{"formula": "PbSn3O4", "sg": "Cm", "case": "at 2 GPa", "xc": "r2SCAN+rVV10", "hole mass (harmonic mean over directions) [m_e]": 0.910}
{"formula": "Cd5Te6Zn", "sg": "P3m1, No. 156", "xc": "bond-order (force field)", "volume [Å³ per atom]": 32.9}